Simulation summary

r2SCAN run on Pb2PF (R-3m), S substituting for P, 12.5% S (remark: doubtful) finished: electronic density of states near the Fermi level (within about 0.4 eV) = 0.141 states/eV per atom